1. SiC (polytype 4H, dopant Al, dopant concentration 10^20.3/cm³, growth temp. 1200 °C, anion share 1): VASP (PBEsol with hybrid band edges) base-10 logarithm of the hole concentration per cm³ 16.31, compensating charge density (log10 of the value in cm⁻³) 19.59, supersaturation (μ − μ_sat) 0.792 eV